{"compound": "a shorted capacitor of polar (Pca21) Hf0.5Zr0.5O2 (111) between Pt(111) electrodes", "system": "6 cation planes thick, ordered alloy, fcc Pt strained to fit the film, abrupt single-domain model, polarization counted from cubic fluorite, with Si in place of all the outermost cations at its top interface, polarized away from the top interface", "method": "RPBE on r2SCAN+rVV10 geometries", "remark": "not checked against measurements; an electrode reconstructed; rough, as the potential in the film isn't linear; the film became distorted at an interface", "out-of-plane electric field in the film (negative if it opposes the polarization) [MV/cm]": -6.8}
{"compound": "short-circuited TiN(111)/Pca2_1-Hf0.5Zr0.5O2(001)/TiN(111) heterostructure with each electrode terminated by its N plane", "system": "8 cation planes thick, ordered alloy, rock-salt TiN strained to fit the film, abrupt single-domain model, polarization counted from cubic fluorite, with 1 O added for each outermost cation at its top interface, polarized away from the top interface", "method": "RPBE on r2SCAN+rVV10 geometries", "remark": "not checked against measurements; an electrode reconstructed; sensitive to spin", "out-of-plane electric field in the film (negative if it opposes the polarization) [MV/cm]": 3.2}
{"compound": "shorted Hf0.5Zr0.5O2-based FeCAP (Pca21 phase, (001) orientation) with CoSi2(001) electrodes terminated by silicon", "system": "8 cation planes thick, ordered alloy, fluorite-type CoSi2 strained to fit the film, abrupt single-domain model, polarization counted from cubic fluorite, with 1/2 O removed and 1/2 F added for each outermost cation at its top interface, polarized away from the top interface", "method": "LDA on r2SCAN+rVV10 geometries", "remark": "not checked against measurements; the electrode is strained by up to 5.1%", "out-of-plane electric field in the film (negative if it opposes the polarization) [MV/cm]": 1.8}
{"compound": "shorted FeCAP made of (001)-oriented Pca21 ZrO2 and Mo(110) electrodes", "system": "8 cation planes thick, bcc Mo strained to fit the film, abrupt single-domain model, polarization counted from cubic fluorite, with 1 O added for each outermost cation at its top interface, polarized away from the top interface", "method": "RPBE on r2SCAN+rVV10 geometries", "remark": "not checked against measurements", "out-of-plane electric field in the film (negative if it opposes the polarization) [MV/cm]": -1.3}